Simulation summary

We ran DFT (r2SCAN) on RbCdSbBr3Cl3 [P1] (+0.8% uniaxial strain along [100]) and found that its longest distance from Sb to its first shell of neighbours is 2.831 Å and its mean transverse strain is -0.326 %. We ran DFT (r2SCAN) on Al3As2Sb [Imm2] (+3% biaxial strain in the (010) plane) and found that its longest distance from Sb to its first shell of neighbours is 2.680 Å and its strain normal to the (010) plane is -1.506 %. We ran DFT (r2SCAN) on ordered Ga0.8Al0.2Sb [Imm2] and found that its longest distance from Sb to its first shell of neighbours is 2.673 Å. When ordered AlP0.625Sb0.375 [Pm] (+0.75% biaxial strain in the (010) plane) is calculated with hybrid DFT (HSE06), the longest distance from Sb to its first shell of neighbours is 2.680 Å and the strain normal to the (010) plane is -0.452 %. We ran hybrid DFT (HSE06) on the rubidium lithium bismuth antimonide Rb4Li2BiSb [Amm2] (+3% uniaxial strain along [001]) and found that its longest distance from Sb to its first shell of neighbours is 2.703 Å and its mean transverse strain is -0.809 %. When ordered AlP0.75Sb0.25 [Amm2] (+1% uniaxial strain along [100]) is calculated with DFT-PBEsol, the longest distance from Sb to its first shell of neighbours is 2.580 Å and the mean transverse strain is -0.261 %. When Al2InP2Sb [Cm] (+1.2% uniaxial strain along [100]) is calculated with DFT (r2SCAN), the longest distance from Sb to its first shell of neighbours is 2.820 Å and the mean transverse strain is -0.256 %. When the tantalum niobium antimonide TaNb2Sb3 [Imm2] (at 1.5 GPa) is calculated with DFT (r2SCAN), the longest distance from Sb to its first shell of neighbours is 2.803 Å and the change in volume is -1.082 %. We ran hybrid DFT (HSE06) on the strontium magnesium antimonide Sr2MgSb2 [Cmc2_1] (-1.6% uniaxial strain along [001]) and found that its longest distance from Sb to its first shell of neighbours is 3.467 Å and its mean transverse strain is 0.404 %. When ordered ZnGeP1.5Sb0.5 [C2] (-3.6% uniaxial strain along [010]) is calculated with hybrid DFT (HSE06), the longest distance from Sb to its first shell of neighbours is 2.588 Å and the mean transverse strain is 1.155 %. We ran DFT (r2SCAN) on the molybdenum aluminum gallium antimonide Mo3AlGa2Sb3 [Fmm2] (-1.6% biaxial strain in the (100) plane) and found that its longest distance from Sb to its first shell of neighbours is 2.885 Å and its strain normal to the (100) plane is 0.621 %.